First-principles data

Formula	Symmetry	Functional	Result
Ta2ZrTiN4	P3m1	HSEsol	N(E) within ~0.2 eV of EF 0.257 states/eV per atom
InMgCl3	Pm-3m	GAM	orientationally averaged electronic relative permittivity εr,∞ 3.584; directionally averaged long-wavelength refractive index 1.893; optical anisotropy Δn (ne − no) 0.000